DFT results

Task: estimate the HSE result for a near-interface Hf-O bond (regular, non-defective) in the HfO2/Ge(001) stack (1.8 Å into the amorphous HfO2 from interface 1, the upper (001) face of Ge against HfO2, total charge 0, reaction: among the atoms of Hf-O + H2O, a step that breaks Ge-Ge, O-Hf, O-Hf, Hf-O and O-H and forms Ge-O, Hf-O, Hf-O and O-H) (remark: one path at one site in one model; an end point may not be fully relaxed; not checked against measurements).
Answer: energy of the final state relative to the neutral site alone and H2O in the gas -1.29 eV